First-principles data

Q: What does r2SCAN-D4//ωB97X-D3(BJ) give for I⁻ formation from gaseous MoI₂ by electron-induced ion-pair dissociation, leaving MoI⁺ (remark: not checked against measurements)?
A: The minimum energy thermochemically required for the reaction at 0 K is 7.45 eV.

Q: What does PBE0-D3(BJ)//ωB97X-D3(BJ) give for the gas-phase ion-pair formation e⁻ + AlH3(OMe2) → AlH3⁻ + Me2O⁺ + e⁻ (remark: not checked against measurements)?
A: The minimum energy thermochemically required for the reaction at 0 K is 10.04 eV.

Task: estimate the CCSD(T)//ωB97X-D3(BJ) result for the gas-phase dissociative ionization e⁻ + CH2NHMe → NHMe⁺ (rearranged) + CH2 + 2 e⁻ (parent molecule: methylaminomethyl radical) (remark: not checked against measurements).
Answer: minimum energy thermochemically required for the reaction at 0 K 10.14 eV

Q: What does ωB97M-V//ωB97X-D3(BJ) give for the gas-phase ion-pair formation e⁻ + SnEt2Cl → SnEt2⁺ + Cl⁻ + e⁻ (remark: not checked against measurements)?
A: The minimum energy thermochemically required for the reaction at 0 K is 6.88 eV.

Task: estimate the B2GP-PLYP-D3(BJ)//ωB97X-D3(BJ) result for the gas-phase dissociative ionization e⁻ + AlMe(nBu) → Al(nBu)⁺ + CH3 + 2 e⁻ (remark: not checked against measurements).
Answer: minimum energy thermochemically required for the reaction at 0 K 9.01 eV

Task: estimate the r2SCAN-D4//ωB97X-D3(BJ) result for the gas-phase electron-impact dissociative ionization Mo(PF₃)₃ + e⁻ → PF₃⁺ + Mo(PF₃)₂ + 2e⁻ (remark: not checked against measurements; a ground state's spin is unsure).
Answer: minimum energy thermochemically required for the reaction at 0 K 13.79 eV

Task: estimate the ωB97M-V//ωB97X-D3(BJ) result for the gas-phase dissociative ionization e⁻ + CH3CF2CH3 → CH3CF2 + CH3⁺ + 2 e⁻ (parent molecule: 2,2-difluoropropane).
Answer: minimum energy thermochemically required for the reaction at 0 K 13.83 eV

Q: What does CCSD(T)//ωB97X-D3(BJ) give for the gas-phase dissociative electron attachment e⁻ + Ti(NH2)(NMe2) → Ti(NMe2)⁻ + NH2 (remark: not checked against measurements; a structure keeps a stray imaginary mode)?
A: The minimum energy thermochemically required for the reaction at 0 K is 3.38 eV.

Task: estimate the ωB97M-V//ωB97X-D3(BJ) result for the gas-phase ion-pair formation e⁻ + OMCTS → C8H23O4Si4⁺ (SMILES [CH2][Si]1(C)O[Si](C)(C)O[Si](C)(C)O[Si](C)(C)O1) (rearranged) + H⁻ + e⁻ (parent molecule: octamethylcyclotetrasiloxane) (remark: not checked against measurements).
Answer: minimum energy thermochemically required for the reaction at 0 K 8.78 eV

Task: estimate the ωB97M-V//ωB97X-D3(BJ) result for the fragmentation of gaseous Se(NCO)₂ into Se(NCO) and NCO⁻ upon electron capture (remark: not checked against measurements).
Answer: minimum energy thermochemically required for the reaction at 0 K -1.04 eV

Task: estimate the PBE0-D3(BJ)//ωB97X-D3(BJ) result for dissociative ionization of gaseous AlI by electron impact to form Al⁺ + I + 2 e⁻ (remark: not checked against measurements).
Answer: minimum energy thermochemically required for the reaction at 0 K 9.75 eV

Task: estimate the CCSD(T)//ωB97X-D3(BJ) result for the gas-phase dissociative electron attachment e⁻ + CI2 → CI⁻ + I (remark: not checked against measurements).
Answer: minimum energy thermochemically required for the reaction at 0 K 0.35 eV

Task: estimate the CCSD(T)//ωB97X-D3(BJ) result for the gas-phase dissociative ionization e⁻ + TiMe4 → TiMe3 + CH3⁺ + 2 e⁻ (remark: not checked against measurements).
Answer: minimum energy thermochemically required for the reaction at 0 K 12.59 eV

Q: What does CCSD(T)//ωB97X-D3(BJ) give for dissociative ionization of gas-phase SiHClBrI by electron impact to give SiHClI⁺ + Br + 2e⁻ (remark: not checked against measurements)?
A: The minimum energy thermochemically required for the reaction at 0 K is 11.37 eV.

Task: estimate the r2SCAN-D4//ωB97X-D3(BJ) result for dissociative ionization of gaseous Hf(SiH₃)Cl₃ to HfCl₃⁺ + SiH₃ + 2e⁻ by electron impact (remark: not checked against measurements).
Answer: minimum energy thermochemically required for the reaction at 0 K 10.28 eV

Task: estimate the r2SCAN-D4//ωB97X-D3(BJ) result for dissociative ionization of gas-phase CClBrI by electron impact to give CBrI⁺ + Cl + 2e⁻ (remark: not checked against measurements).
Answer: minimum energy thermochemically required for the reaction at 0 K 11.41 eV

Q: What does r2SCAN-D4//ωB97X-D3(BJ) give for the gas-phase dissociative ionization e⁻ + Si(nPr)(OMe)2 → Si(OMe)2 + nPr⁺ (rearranged) + 2 e⁻ (remark: not checked against measurements)?
A: The minimum energy thermochemically required for the reaction at 0 K is 8.87 eV.

Q: What does PBE0-D3(BJ)//ωB97X-D3(BJ) give for the gas-phase electron-impact dissociative ionization Fe(CO)₃(NH₃) + e⁻ → CO⁺ + Fe(CO)₂(NH₃) + 2e⁻ (remark: not checked against measurements)?
A: The minimum energy thermochemically required for the reaction at 0 K is 15.55 eV.

Task: estimate the CCSD(T)//ωB97X-D3(BJ) result for the H⁻/GeH₂(thf) DEA channel (gas phase, GeH(thf) as the neutral fragment) (thf: tetrahydrofuran) (remark: not checked against measurements).
Answer: minimum energy thermochemically required for the reaction at 0 K 2.31 eV

Task: estimate the r2SCAN-D4//ωB97X-D3(BJ) result for the gas-phase dissociative electron attachment e⁻ + SnCl2Br → SnClBr⁻ + Cl (remark: not checked against measurements).
Answer: minimum energy thermochemically required for the reaction at 0 K 0.35 eV

Task: estimate the B2GP-PLYP-D3(BJ)//ωB97X-D3(BJ) result for the gas-phase dissociative electron attachment e⁻ + TaCl3(OtBu) → TaCl3⁻ + OtBu (remark: not checked against measurements; a ground state's spin is unsure).
Answer: minimum energy thermochemically required for the reaction at 0 K 3.65 eV

Q: What does ωB97M-V//ωB97X-D3(BJ) give for the gas-phase dissociative ionization e⁻ + YHEt2 → YEt2 + H⁺ + 2 e⁻ (remark: not checked against measurements)?
A: The minimum energy thermochemically required for the reaction at 0 K is 16.68 eV.

Q: What does CCSD(T)//ωB97X-D3(BJ) give for S⁻ formation from gaseous HCS by electron-induced ion-pair dissociation, leaving CH⁺ (remark: not checked against measurements)?
A: The minimum energy thermochemically required for the reaction at 0 K is 14.49 eV.

Task: estimate the ωB97M-V//ωB97X-D3(BJ) result for the gas-phase DEA reaction PtOF₂ + e⁻ → PtF₂ + O⁻ (remark: not checked against measurements).
Answer: minimum energy thermochemically required for the reaction at 0 K 0.79 eV

Task: estimate the r2SCAN-D4//ωB97X-D3(BJ) result for the gas-phase dissociative electron attachment e⁻ + (CF3)2CHOH → CF3CH(CF2)OH⁻ + F (parent molecule: hexafluoroisopropanol) (remark: not checked against measurements).
Answer: minimum energy thermochemically required for the reaction at 0 K 3.74 eV

Task: estimate the ωB97M-V//ωB97X-D3(BJ) result for the electron-induced loss of a singly charged chlorine cation from gas-phase GeCl(NH₂) leaving neutral Ge(NH₂) and 2 free electrons (remark: not checked against measurements).
Answer: minimum energy thermochemically required for the reaction at 0 K 17.18 eV

Q: What does ωB97M-V//ωB97X-D3(BJ) give for the gas-phase dissociative ionization e⁻ + OsMe → Os + CH3⁺ + 2 e⁻ (remark: not checked against measurements)?
A: The minimum energy thermochemically required for the reaction at 0 K is 12.16 eV.

Task: estimate the CCSD(T)//ωB97X-D3(BJ) result for the gas-phase dissociative electron attachment e⁻ + GeFI2 → GeI2⁻ + F (remark: not checked against measurements).
Answer: minimum energy thermochemically required for the reaction at 0 K 1.55 eV

Q: What does r2SCAN-D4//ωB97X-D3(BJ) give for the gas-phase ion-pair formation e⁻ + ZrEt4 → ZrEt3⁺ (rearranged) + C2H5⁻ + e⁻ (remark: not checked against measurements)?
A: The minimum energy thermochemically required for the reaction at 0 K is 8.04 eV.

Q: What does B2GP-PLYP-D3(BJ)//ωB97X-D3(BJ) give for the gas-phase dissociative ionization e⁻ + YCl2(NEtMe) → YCl2⁺ + NEtMe + 2 e⁻ (remark: not checked against measurements)?
A: The minimum energy thermochemically required for the reaction at 0 K is 10.42 eV.

Task: estimate the PBE0-D3(BJ)//ωB97X-D3(BJ) result for the gas-phase DEA reaction SiClBrI₂ + e⁻ → SiClI₂ + Br⁻ (remark: not checked against measurements).
Answer: minimum energy thermochemically required for the reaction at 0 K 0.35 eV

Q: What does B2GP-PLYP-D3(BJ)//ωB97X-D3(BJ) give for dissociative electron capture by W(NO) in the gas phase to form W⁻ and NO (remark: not checked against measurements; a ground state's spin is unsure)?
A: The minimum energy thermochemically required for the reaction at 0 K is 1.89 eV.